First-principles data

compound	symmetry	system	theory	remark	result
beta-trisilicon tetranitride	P6$_3$/m	complex of a germanium atom occupying a silicon lattice site and a carbon atom occupying a silicon lattice site (GeSi–CSi), total magnetization (μB): 0 for q = -2, 1 for q = -3, metastable minimum for q = -2	HSE06	one charge is never the lowest (negative U); such energies were too low in their lab check	vertical photoionization energy (electron release from charge -3) 2.12 eV; vertical emission energy if radiative (hole capture at charge -3) 3.65 eV
HfZrO4	Pc	W on Hf's site next to interstitial H, net spin 1 μB at charge -2 and 0 μB at charge -3, in a metastable form at charge -2	r2SCAN	such energies were too low in their lab check	vertical photoionization energy (electron release from charge -3) 1.33 eV
beta-Ga2O3	C2/m	interstitial H next to interstitial O, net spin 1 μB at charge 0 and 0 μB at charge -1, in a metastable form at charge -1	r2SCAN	one charge is never the lowest (negative U); such energies were too low in their lab check	vertical photoionization energy (electron release from charge -1) 2.72 eV
alpha-quartz silicon(IV) oxide	P3$_2$21	complex of a germanium atom occupying a silicon lattice site and a boron atom occupying a silicon lattice site (GeSi–BSi), total magnetization (μB): 1 for q = -2, 0 for q = -3, metastable minimum for q = -3	DD-r2SCAN	one charge is never the lowest (negative U); the pair isn't bound at some charges; an unsure charge correction; such values missed their lab check	vertical photoionization energy (electron release from charge -3) 3.77 eV; vertical emission energy if radiative (hole capture at charge -3) 6.81 eV
cubic yttrium sesquioxide	-	scandium atom occupying an yttrium lattice site (ScY), on Y bonded to 6 O at 2.28 Å on average, magnetization 1 μB per cell at charge +1 and 0 μB per cell at charge 0	HISS	the host also self-traps holes; such values missed their lab check	vertical photoionization energy (hole release from charge +1) 2.28 eV
bixbyite diindium trioxide	-	complex of a vacant indium site and a molybdenum atom occupying an indium lattice site (VIn–MoIn), at In sites with 6 O neighbors (average 2.19 Å) and 6 O neighbors (average 2.19 Å), spin moment 0 μB in the +2 charge state and 1 μB in the +1 charge state, with the +1 charge state in a metastable structure	HSE06	one charge is never the lowest (negative U); such energies were too low in their lab check	vertical photoionization energy (electron release from charge +1) 1.59 eV
monoclinic hafnium(IV) oxide	P2$_1$/c	complex of a silicon atom occupying a hafnium lattice site and a niobium atom occupying a hafnium lattice site (SiHf–NbHf), total magnetization (μB): 2 for q = -1, 1 for q = -2, metastable minimum for q = -2	r2SCAN	such energies were too low in their lab check	vertical photoionization energy (electron release from charge -2) 0.76 eV
wurtzite AlN	P63mc	Ca on Al's site next to a vacancy of N, net spin 1 μB at charge -1 and 0 μB at charge -2	HSE06	such energies were too low in their lab check	vertical photoionization energy (electron release from charge -2) 1.13 eV; vertical emission energy if radiative (hole capture at charge -2) 4.47 eV
wurtzite gallium mononitride	P6$_3$mc	complex of hydrogen in an interstitial position and a phosphorus atom occupying a nitrogen lattice site (H$_{\mathrm{i}}$–P$_{\mathrm{N}}$), total magnetization (μB): 1 for q = 0, 0 for q = -1, metastable minimum for q = -1	HISS	one charge is never the lowest (negative U); such values missed their lab check	vertical photoionization energy (electron release from charge -1) 2.47 eV; vertical emission energy if radiative (hole capture at charge -1) 1.59 eV